First-principles data

Q: What does HSE06-D3(BJ)//r2SCAN+rVV10 with a ωB97M-V cluster correction give for the etch step (*O)SiCl3 + HF(g) → *OH + SiCl3F(g) (HF breaking the last Si-O back bond; once the site has reacted with 2 HCl) on α-cristobalite SiO2(101) with 4.9 Cl per nm² (1.63 nm² cell) (remark: not checked against measurements)?
A: The adsorption energy before reaction (negative if bound) is -0.25 eV, the reaction energy (from the separated reactants to the separated products) is 0.07 eV, the reaction energy (from the separated reactants to the adsorbed products, before desorption) is -0.38 eV and the desorption energy of the gaseous product is 0.45 eV.

Task: estimate the RPBE//r2SCAN+rVV10 result for the reaction Si-H* + Cu(acac)2 → Si-Cu(acac)* + Hacac (ligand exchange on a hydrogen-ended surface) on H-covered Si(100)-(2×1) at 1 ML (one H per dimer atom) (1.18 nm² slab cell) (remark: not checked against measurements).
Answer: adsorption energy before reaction (negative if bound) 0.46 eV, reaction energy (from the separated reactants to the separated products) 0.38 eV, reaction energy (from the separated reactants to the adsorbed products, before desorption) 0.67 eV and desorption energy of the gaseous product -0.29 eV